Computed values

With GGA-PBE, we obtain for Sr2AgO4 (I4/mmm) (+1% uniaxial strain along [100]) a cell parameter along the c axis of 12.44 angstrom, a ρ of 5.472 g/cm^3, a mean nearest-neighbor separation of 2.157 angstrom, a smallest first-neighbour distance of strontium of 2.419 angstrom, a distance from Sr to its farthest first-shell neighbor of 2.925 angstrom and a strain averaged over the two transverse directions of -0.171 %.
With GGA-PBEsol, we obtain for Ni (Fm-3m) (remark: doubtful) a ρ of 9.388 g/cm^3. In the lab, it shows a density of 8.9 g/cm³ (fibre).
Calculations on PbSrSn2O6 (Pmm2) with MACE-MPA-0+D3(BJ) (machine-learned potential) yield a bulk elastic modulus of 128 GPa.
With LDA, we obtain for Ta₃Si₅ (P4/mmm) a density of states N(E) averaged over approximately E_F ± 0.2 eV of 0.782 states/eV per atom.
With GGA-PBEsol, we obtain for PbH₂ (P4₂/mnm) (P = 16 GPa) a density of states N(E) averaged over approximately E_F ± 0.2 eV of 0.126 states/eV per atom.
With GGA-PBEsol, we obtain for Bi₂O₂S (I4/mmm) a ρ of 9.215 g/cm^3, a mean nearest-neighbor separation of 2.479 angstrom, a unit cell dimension a of 3.819 angstrom, a cell parameter along the c axis of 11.91 angstrom and an average nearest-neighbor distance at the 20-coordinate S site of 3.454 angstrom.
Calculations on AlGa₃P₃As (Cm) ((010) in-plane biaxial strain of +3%, no out-of-plane cell relaxation) with GGA-PBEsol yield a mean nearest-neighbor separation of 2.410 angstrom, a smallest first-neighbour distance of aluminum of 2.408 angstrom and a distance from Al to its farthest first-shell neighbor of 2.509 angstrom.
Calculations on NiCoSi₄ (P4/nmm) with GGA-PBEsol yield a density of states N(E) averaged over approximately E_F ± 0.4 eV of 0.202 states/eV per atom.